Simulation summary

1. CuAgCl2 (P-4m2): DFT-r2SCAN volume 23 Å³/atom